Calculations on Ir2Y5LaO14 (C2/m, monoclinic) with r²SCAN (remark: doubtful: the cell and its end members may not have kept one structure) yield an energy relative to the composition-weighted average of La3IrO7 and Y3IrO7 in their Cmcm forms of -16.16 meV/atom.